Calculated properties

Compound, Symmetry, Method, Ordinary index n_o at 589 nm (E ⊥ c), Refractive index n_c at 589 nm
Rb3NaTe2O6, "P-3m1, #164", r2SCAN shifted to the HSE06 gap, 1.80, 1.70